Relaxed structures from a DFT study of these cases:
- (cyclopentadienyl)trimethoxohafnium adsorbed on a full inhibitor layer of butanethiol (bound by BuSH → C4H9S* + ½ H2; 6.1 per nm²) on bare W(110)
- the reaction HfCp(OMe)3 → C8H13HfO3* + H* (by C-H scission; HfCp(OMe)3 = (cyclopentadienyl)trimethoxohafnium) at a full inhibitor layer of butanethiol (bound by BuSH → C4H9S* + ½ H2; 6.1 per nm²) on bare W(110)
- the reaction [C4H9S]* + HfCp(OMe)3 → OMe* + [C4H9S]Hf(C5H5)(OMe)2 (HfCp(OMe)3 = (cyclopentadienyl)trimethoxohafnium) at a full inhibitor layer of butanethiol (bound by BuSH → C4H9S* + ½ H2; 6.1 per nm²) on bare W(110)
- the reaction HfCp(OMe)3 → Hf(C5H5)(OMe)2* + OMe* (HfCp(OMe)3 = (cyclopentadienyl)trimethoxohafnium) at a full inhibitor layer of butanethiol (bound by BuSH → C4H9S* + ½ H2; 6.1 per nm²) on bare W(110)
- (cyclopentadienyl)trimethoxohafnium adsorbed on a full inhibitor layer of butanethiol (bound by BuSH → C4H9S* + ½ H2; 6.1 per nm²), less one molecule per cell, on bare W(110)
- the reaction HfCp(OMe)3 → C8H13HfO3* + H* (by C-H scission; HfCp(OMe)3 = (cyclopentadienyl)trimethoxohafnium) at a full inhibitor layer of butanethiol (bound by BuSH → C4H9S* + ½ H2; 6.1 per nm²), less one molecule per cell, on bare W(110)
- the reaction [C4H9S]* + HfCp(OMe)3 → OMe* + [C4H9S]Hf(C5H5)(OMe)2 (HfCp(OMe)3 = (cyclopentadienyl)trimethoxohafnium) at a full inhibitor layer of butanethiol (bound by BuSH → C4H9S* + ½ H2; 6.1 per nm²), less one molecule per cell, on bare W(110)
- the reaction HfCp(OMe)3 → Hf(C5H5)(OMe)2* + OMe* (HfCp(OMe)3 = (cyclopentadienyl)trimethoxohafnium) at a full inhibitor layer of butanethiol (bound by BuSH → C4H9S* + ½ H2; 6.1 per nm²), less one molecule per cell, on bare W(110)

They can include metastable forms and reference structures, such as a clean host or a free molecule. Learned potentials proposed many of the starting structures, and made any amorphous part.

A slab (C40H86HfO3S8W84), relaxed in r2SCAN+rVV10 with the first 42 atoms held:
222
Lattice="12.9382 0 0 -5.9863 11.47 0 0 0 32.5" pbc="T T F"
W 3.862 0.273 6
W 11.586 0.819 6
W 6.373 1.365 6
W 1.159 1.912 6
W 8.883 2.458 6
W 3.669 3.004 6
W -1.545 3.55 6
W 6.179 4.096 6
W 0.965 4.643 6
W 8.69 5.189 6
W 3.476 5.735 6
W -1.738 6.281 6
W 5.986 6.827 6
W 0.772 7.374 6
W 8.497 7.92 6
W 3.283 8.466 6
W -1.931 9.012 6
W 5.793 9.558 6
W 0.579 10.104 6
W -4.635 10.651 6
W 3.09 11.197 6
W 0 0 8.235
W 7.724 0.546 8.235
W 2.51 1.092 8.235
W 10.235 1.639 8.235
W 5.021 2.185 8.235
W -0.193 2.731 8.235
W 7.531 3.277 8.235
W 2.317 3.823 8.235
W 10.042 4.37 8.235
W 4.828 4.916 8.235
W -0.386 5.462 8.235
W 7.338 6.008 8.235
W 2.124 6.554 8.235
W -3.09 7.101 8.235
W 4.635 7.647 8.235
W -0.579 8.193 8.235
W 7.145 8.739 8.235
W 1.931 9.285 8.235
W -3.283 9.832 8.235
W 4.441 10.378 8.235
W -0.772 10.924 8.235
W 8.869 2.471 10.439
W 5.783 9.565 10.444
W -4.615 10.639 10.447
W 3.862 0.267 10.466
W 11.588 0.812 10.457
W 6.374 1.36 10.459
W 1.159 1.911 10.453
W 3.676 3.002 10.462
W -1.554 3.562 10.488
W 6.166 4.101 10.46
W 0.972 4.632 10.485
W 8.692 5.211 10.483
W 3.474 5.73 10.468
W -1.73 6.293 10.454
W 5.984 6.823 10.476
W 0.78 7.386 10.509
W 8.496 7.929 10.472
W 3.286 8.458 10.493
W -1.931 8.992 10.482
W 0.578 10.104 10.475
W 3.08 11.194 10.502
W 7.7 0.575 12.613
W 2.52 1.101 12.647
W -0.217 2.686 12.615
W 7.533 3.26 12.638
W 2.314 3.812 12.643
W 10.038 4.395 12.63
W 2.157 6.533 12.647
W -0.59 8.194 12.635
W 7.131 8.754 12.599
W -0.768 10.908 12.638
W -5.968 11.464 12.613
W 10.182 1.67 12.734
W 5.01 2.185 12.65
W 4.844 4.911 12.698
W -0.41 5.445 12.744
W 7.292 5.943 12.652
W 4.642 7.613 12.677
W -3.27 9.895 12.693
W 4.429 10.399 12.661
W -3.107 7.112 12.759
W 2.002 9.232 12.93
H 3.311 9.972 14.011
S 11.375 0.349 14.374
S 0.612 3.954 14.438
S 7.999 7.457 14.423
S 9.061 3.106 14.534
C 2.699 7.889 14.54
S 0.811 10.701 14.516
S -1.418 6.88 14.575
S 4.598 3.429 14.687
S -3.864 11.236 14.688
H 4.774 8.667 15.047
H 1.017 6.556 15.146
C 2.08 6.723 15.109
C 4.072 7.839 15.07
H 8.089 0.986 15.64
H 0.092 8.524 15.652
H 10.381 4.789 15.77
C 4.272 6.647 15.804
H -1.705 11.398 15.808
H 6.587 2.802 15.938
H 6.399 4.56 15.9
H 8.63 5.026 15.885
C 3.025 5.963 15.897
C -0.869 8.095 15.936
H -1.624 8.883 15.903
C 7.683 0.024 15.959
H -1.032 3.368 16.043
C 9.43 4.288 15.959
C 3.274 0.258 16.068
H 3.263 1.351 16.08
C 5.87 3.616 16.051
H 2.92 4.895 16.068
C 8.632 7.749 16.139
H -4.016 8.801 16.095
H 2.517 10.789 16.126
C 11.184 0.502 16.196
C -0.037 3.797 16.161
H 5.236 6.297 16.157
H -3.406 7.139 16.19
H 10.143 0.788 16.343
H 11.819 1.352 16.45
H -0.152 4.825 16.513
H 0.904 1.957 16.784
H 4.918 9.923 16.791
H 6.6 10.457 16.784
C 5.575 10.767 17.022
H 6.1 0.967 17.065
C 0.806 2.994 17.127
C 6.808 0.143 17.188
H 10.106 2.696 17.235
H 1.822 3.399 17.187
C 9.398 3.528 17.267
H 0.084 6.749 17.323
C -0.807 7.389 17.276
C 7.747 7.468 17.338
H 6.829 8.063 17.318
H 0.226 10.702 17.296
H 4.571 2.595 17.403
H 8.407 3.081 17.38
C 5.121 3.542 17.37
H 4.347 4.318 17.398
H 7.441 6.416 17.357
H -1.661 6.709 17.38
H -3.038 10.06 17.367
C -3.201 11.14 17.381
H -4.288 11.279 17.469
Hf 3.116 6.886 18.048
H 8.261 1.248 18.342
H -1.621 9.064 18.332
C 7.667 0.334 18.436
H -0.885 2.682 18.409
H -2.223 4.815 18.37
H -3.349 7.367 18.412
C -0.79 8.365 18.447
H 0.126 8.959 18.396
H 4.552 0.224 18.462
C 0.137 3.065 18.497
C 9.708 4.397 18.477
H 9.023 5.246 18.487
O 2.513 8.676 18.507
H 2.394 10.98 18.45
C 5.447 11.133 18.5
C 3.471 0.279 18.597
H 3.224 1.343 18.628
H 6.754 2.924 18.624
C 5.958 3.672 18.633
C 8.598 7.798 18.572
H -4.183 8.878 18.606
H 11.995 0.582 18.689
H 6.447 4.653 18.653
H 4.4 11.372 18.713
H 0.035 4.121 18.765
O 4.758 6.731 19.071
O 2.042 5.723 19.152
H 5.445 9.092 19.208
H 0.951 1.254 19.345
H 7.012 9.889 19.296
C 5.94 10.041 19.428
C 0.869 2.313 19.592
C 6.888 0.364 19.744
H 1.883 2.695 19.723
H 6.23 1.229 19.802
H 10.259 2.763 19.802
C 9.604 3.64 19.796
C -0.878 7.669 19.796
H 4.624 2.506 19.883
C 5.09 3.493 19.872
H 4.284 4.229 19.87
H 7.874 6.256 19.918
H -1.773 7.043 19.865
H -0.015 7.024 19.946
C 8.079 7.329 19.918
C 2.465 8.974 19.893
H 0.273 10.947 19.852
C -2.886 11.097 19.924
H 8.584 3.287 19.967
H -2.535 10.064 19.972
H 3.116 9.822 20.123
H -3.967 11.077 20.081
H 7.163 7.842 20.192
H 1.446 9.22 20.191
H 0.687 4.98 20.511
C 1.707 5.369 20.469
C 4.949 6.665 20.466
H 2.795 8.129 20.514
H 5.765 10.289 20.479
H 7.562 0.403 20.603
H 0.35 2.391 20.551
H 9.885 4.272 20.642
H -0.911 8.385 20.622
H 5.797 6.02 20.696
H 8.818 7.526 20.7
H 3.545 0.165 20.766
H 5.656 3.606 20.799
H 2.38 4.593 20.844
H 5.152 7.659 20.876
H 4.071 6.258 20.978
H 1.765 6.233 21.142

A slab (C40H86HfO3S8W84), relaxed in r2SCAN+rVV10 with the first 42 atoms held:
222
Lattice="12.9382 0 0 -5.9863 11.47 0 0 0 32.5" pbc="T T F"
W 3.862 0.273 6
W 11.586 0.819 6
W 6.373 1.365 6
W 1.159 1.912 6
W 8.883 2.458 6
W 3.669 3.004 6
W -1.545 3.55 6
W 6.179 4.096 6
W 0.965 4.643 6
W 8.69 5.189 6
W 3.476 5.735 6
W -1.738 6.281 6
W 5.986 6.827 6
W 0.772 7.374 6
W 8.497 7.92 6
W 3.283 8.466 6
W -1.931 9.012 6
W 5.793 9.558 6
W 0.579 10.104 6
W -4.635 10.651 6
W 3.09 11.197 6
W 0 0 8.235
W 7.724 0.546 8.235
W 2.51 1.092 8.235
W 10.235 1.639 8.235
W 5.021 2.185 8.235
W -0.193 2.731 8.235
W 7.531 3.277 8.235
W 2.317 3.823 8.235
W 10.042 4.37 8.235
W 4.828 4.916 8.235
W -0.386 5.462 8.235
W 7.338 6.008 8.235
W 2.124 6.554 8.235
W -3.09 7.101 8.235
W 4.635 7.647 8.235
W -0.579 8.193 8.235
W 7.145 8.739 8.235
W 1.931 9.285 8.235
W -3.283 9.832 8.235
W 4.441 10.378 8.235
W -0.772 10.924 8.235
W 5.779 9.565 10.432
W 3.853 0.268 10.454
W 11.591 0.813 10.457
W 6.377 1.358 10.473
W 1.159 1.915 10.456
W 8.874 2.473 10.456
W 3.679 3.002 10.466
W -1.56 3.544 10.471
W 6.171 4.096 10.474
W 0.972 4.64 10.485
W 8.695 5.214 10.48
W 3.477 5.727 10.474
W -1.717 6.285 10.465
W 5.98 6.818 10.468
W 0.793 7.395 10.496
W 8.496 7.922 10.46
W 3.28 8.461 10.49
W -1.935 8.986 10.48
W 0.581 10.106 10.468
W -4.625 10.646 10.457
W 3.076 11.204 10.507
W 0.012 0.006 12.623
W 7.7 0.58 12.622
W 2.518 1.093 12.646
W -0.2 2.718 12.615
W 10.05 4.396 12.599
W 7.283 5.958 12.644
W 2.121 6.529 12.64
W -0.565 8.202 12.645
W 7.131 8.742 12.571
W 4.447 10.417 12.646
W -0.771 10.903 12.625
W 5.018 2.177 12.665
W 7.541 3.272 12.654
W 2.3 3.802 12.676
W 4.827 4.896 12.705
W -0.4 5.445 12.662
W 4.631 7.633 12.659
W -3.273 9.876 12.678
W 10.224 1.666 12.759
W -3.086 7.112 12.8
W 2.022 9.253 12.927
H 3.279 10.061 13.997
S 8.014 7.472 14.388
S 11.343 0.274 14.477
S 9.21 3.117 14.539
C 2.742 7.913 14.513
S 0.703 3.843 14.578
S -1.401 7.021 14.589
S 0.637 10.584 14.553
S 4.623 3.4 14.721
S -3.872 11.18 14.666
C 4.139 7.801 15.013
H 4.875 8.604 14.997
H 1.03 6.575 15.142
C 2.097 6.734 15.08
H 7.543 1.29 15.269
H -1.865 4.23 15.647
H 0.913 1.711 15.707
H 9.592 5.189 15.744
C 3.066 5.912 15.747
C 4.304 6.537 15.679
C 7.364 0.331 15.763
H 6.419 4.674 15.775
H -0.802 9.024 15.841
H -1.748 11.219 15.806
C 10.008 4.191 15.882
H -0.647 2.477 16.029
C 0.433 2.647 15.996
H 6.632 2.95 16.027
H 4.044 10.412 16.021
H 2.324 11.342 16.017
C 3.26 0.154 16.059
H 3.329 1.247 16.059
C 5.9 3.754 16.054
H 5.232 6.19 16.101
C 7.737 7.972 16.14
C -1.454 8.177 16.059
H -2.485 8.532 16.083
H 2.84 4.944 16.159
H 6.648 8.028 16.213
H 8.128 8.994 16.178
C 4.709 11.264 16.165
H 10.087 0.661 16.432
H 5.619 1.066 16.779
C 6.512 0.483 17.008
H 12.556 0.247 17.112
H 6.181 10.005 17.108
C 9.705 3.61 17.246
H 7.909 6.082 17.153
H -3.557 7.032 17.162
C 8.296 7.102 17.242
Hf 2.928 7.871 17.222
C 5.753 11.004 17.223
H 9.967 2.546 17.261
C 0.936 3.202 17.316
H 2.032 3.252 17.3
H 4.251 4.399 17.285
H 0.036 7.28 17.322
C -1.043 7.456 17.327
H 0.199 10.961 17.331
H 8.624 3.661 17.404
C 5.18 3.836 17.396
H 0.573 4.228 17.427
H -1.505 6.466 17.359
H -3.128 10.007 17.412
C -3.259 11.091 17.379
H -4.34 11.257 17.434
H 7.603 2.154 17.744
H 4.872 2.83 17.695
O 2.03 9.517 17.824
C 7.323 1.166 18.107
H 8.264 0.624 18.232
H 6.202 5.524 18.227
H 0.879 1.323 18.311
H -1.461 4.317 18.252
O 4.543 7.958 18.332
H -0.617 2.208 18.407
C 10.394 4.308 18.413
H 10.079 5.353 18.442
H 4.487 0.087 18.504
H 3.272 1.338 18.549
C 0.47 2.32 18.476
C 5.964 4.498 18.523
O 2.028 6.738 18.454
H -1.03 9.267 18.478
C 3.413 0.25 18.587
C 7.877 7.716 18.578
H 6.791 7.825 18.553
C -1.435 8.253 18.567
H -2.52 8.372 18.572
H 8.275 8.736 18.635
H 4.258 10.447 18.642
C 5.106 11.134 18.602
H 10.669 0.671 18.697
H 6.919 3.987 18.682
H 2.233 4.782 19.016
H 0.606 5.472 19.173
C 1.75 9.704 19.193
C 1.673 5.681 19.276
H 0.696 9.957 19.33
H 5.696 1.877 19.353
C 6.63 1.329 19.453
H 2.349 10.521 19.608
C 10.07 3.654 19.749
H 4.28 5.152 19.7
C 4.567 7.899 19.742
H 6.5 9.877 19.686
H 12.848 0.124 19.769
H 10.419 2.619 19.783
C 5.173 4.541 19.824
H 7.915 5.914 19.792
C 8.296 6.937 19.817
H 1.952 8.804 19.784
C 6.052 10.869 19.76
H 6.391 0.374 19.92
C 0.833 2.746 19.894
H 8.99 3.642 19.924
H -3.557 6.881 19.915
C -0.995 7.634 19.885
C -3.051 11.186 19.93
H 1.912 2.872 20.017
H -1.348 6.603 19.975
H 0.09 7.621 19.969
H -2.902 10.106 20.002
H 7.265 1.884 20.149
H 4.85 3.545 20.135
H 3.774 7.251 20.128
H 5.525 7.501 20.087
H -4.112 11.38 20.086
H 0.344 3.676 20.184
H 4.433 8.891 20.181
H 1.869 5.919 20.331
H 0.513 1.985 20.609
H 10.533 4.189 20.582
H 5.757 4.97 20.641
H 7.912 7.415 20.722
H -1.392 8.195 20.734
H 5.538 10.937 20.721
H 3.482 0.182 20.754

A slab (C32H72S8W84), relaxed in r2SCAN+rVV10 with the first 42 atoms held:
196
Lattice="12.9382 0 0 -5.9863 11.47 0 0 0 27.5" pbc="T T F"
W 3.862 0.273 6
W 11.586 0.819 6
W 6.373 1.365 6
W 1.159 1.912 6
W 8.883 2.458 6
W 3.669 3.004 6
W -1.545 3.55 6
W 6.179 4.096 6
W 0.965 4.643 6
W 8.69 5.189 6
W 3.476 5.735 6
W -1.738 6.281 6
W 5.986 6.827 6
W 0.772 7.374 6
W 8.497 7.92 6
W 3.283 8.466 6
W -1.931 9.012 6
W 5.793 9.558 6
W 0.579 10.104 6
W -4.635 10.651 6
W 3.09 11.197 6
W 0 0 8.235
W 7.724 0.546 8.235
W 2.51 1.092 8.235
W 10.235 1.639 8.235
W 5.021 2.185 8.235
W -0.193 2.731 8.235
W 7.531 3.277 8.235
W 2.317 3.823 8.235
W 10.042 4.37 8.235
W 4.828 4.916 8.235
W -0.386 5.462 8.235
W 7.338 6.008 8.235
W 2.124 6.554 8.235
W -3.09 7.101 8.235
W 4.635 7.647 8.235
W -0.579 8.193 8.235
W 7.145 8.739 8.235
W 1.931 9.285 8.235
W -3.283 9.832 8.235
W 4.441 10.378 8.235
W -0.772 10.924 8.235
W 3.294 8.456 10.45
W 5.781 9.58 10.444
W 3.857 0.27 10.468
W 11.59 0.814 10.463
W 6.374 1.358 10.463
W 1.16 1.918 10.459
W 8.877 2.462 10.47
W 3.683 3.002 10.474
W -1.554 3.546 10.484
W 6.167 4.095 10.474
W 0.966 4.628 10.468
W 8.696 5.207 10.483
W 3.47 5.729 10.467
W -1.722 6.283 10.473
W 5.98 6.824 10.473
W 0.776 7.371 10.487
W 8.497 7.924 10.467
W -1.932 8.99 10.491
W 0.58 10.102 10.463
W -4.62 10.648 10.463
W 3.094 11.201 10.493
W 0.006 0.018 12.631
W 7.718 0.549 12.628
W -0.197 2.727 12.63
W 7.518 3.25 12.644
W 10.039 4.378 12.611
W 2.144 6.58 12.603
W 4.615 7.642 12.609
W 7.132 8.751 12.597
W -0.779 10.928 12.632
W 2.508 1.096 12.665
W 5.004 2.203 12.693
W 2.302 3.829 12.651
W 4.815 4.942 12.726
W -0.392 5.457 12.71
W 7.274 5.958 12.659
W -0.579 8.198 12.657
W 1.943 9.265 12.679
W -3.28 9.881 12.705
W 4.433 10.352 12.655
W 10.236 1.624 12.759
W -3.111 7.115 12.777
S 7.997 7.456 14.401
S 0.855 10.542 14.445
S 11.421 0.191 14.513
S 9.172 3.019 14.495
S -1.4 6.831 14.539
S 0.77 3.922 14.552
S 4.59 3.486 14.742
S -3.742 11.198 14.728
H -1.945 4.157 15.626
H 8.214 0.687 15.68
H 6.567 4.539 15.702
H -0.07 8.535 15.686
H 1.09 1.874 15.785
H -1.546 11.073 15.772
H 6.571 2.781 15.928
C 9.962 3.946 15.918
H 4.995 9.724 15.893
C 5.956 3.682 15.998
H 9.424 4.891 15.994
C -0.914 7.918 15.996
C 1.719 11.23 15.96
C 3.493 0.055 16.07
H 3.626 1.141 16.106
C 0.62 2.822 16.057
H 2.46 10.444 16.103
C 5.072 10.789 16.13
H -0.449 2.649 16.206
H 6.594 7.855 16.244
C 7.684 7.919 16.162
H -1.785 8.558 16.159
H 7.983 8.97 16.19
H 4.091 11.166 16.399
H 0.335 6.475 16.944
H 10.355 2.141 17.01
H 2.323 3.681 17.029
H 6.204 0.783 17.123
H -3.469 7.148 17.078
H 7.009 10.606 17.052
C 9.859 3.106 17.173
H 8.091 6.056 17.153
C -0.567 7.048 17.184
C 8.385 7.108 17.228
C 0.867 11.375 17.198
H 12.218 0.683 17.322
C 1.269 3.485 17.257
H 0.21 10.505 17.282
C 6.044 11.076 17.253
H 8.804 2.881 17.364
C 5.353 3.845 17.383
H 0.803 4.459 17.436
H 4.799 4.791 17.435
H -1.363 6.315 17.358
H -3.042 9.887 17.364
C -3.025 10.985 17.391
H -4.069 11.294 17.505
H 4.614 3.05 17.552
H -1.411 3.974 18.216
H 8.443 0.834 18.309
H 1.628 1.662 18.334
H 7.174 4.542 18.304
H 0.463 8.586 18.287
H 6.908 2.818 18.445
C 10.461 3.796 18.391
C 1.764 11.464 18.435
C 1.156 2.631 18.516
C 6.4 3.788 18.491
H 10.004 4.784 18.505
C -0.337 7.858 18.457
H 5.234 9.507 18.492
H 2.388 10.564 18.467
H -1.221 11.047 18.541
H 3.864 1.069 18.574
C 8.032 7.654 18.61
H 8.267 8.723 18.624
C 5.463 10.577 18.577
C -2.229 11.447 18.606
H 0.099 2.418 18.715
H -1.24 8.44 18.684
H 4.503 11.078 18.741
H 6.948 7.58 18.759
H 2.822 3.559 19.542
H 0.972 6.454 19.455
H 10.704 1.991 19.571
H -3.095 7.017 19.619
C 0.027 6.971 19.64
C 10.266 2.989 19.668
C 1.781 3.29 19.736
H 7.308 10.28 19.678
C 7.019 0.135 19.764
H 6.354 1.002 19.768
H 8.485 5.907 19.824
H -0.738 6.206 19.807
C 8.76 6.963 19.755
C 6.365 10.819 19.777
H 12.591 0.41 19.884
H 9.202 2.859 19.887
C 5.815 3.989 19.882
C -2.839 11.033 19.937
H 1.249 4.206 20.002
H 5.311 4.957 19.96
H -2.971 9.948 19.991
H 0.424 10.724 19.98
H 2.17 0.024 20.087
H 5.077 3.215 20.111
H 10.73 3.476 20.528
H 7.73 0.256 20.584
H 1.761 2.629 20.606
H 0.134 7.545 20.562
H 6.587 3.95 20.654
H 8.521 7.43 20.712
H 5.89 10.488 20.703
H -2.199 11.33 20.772
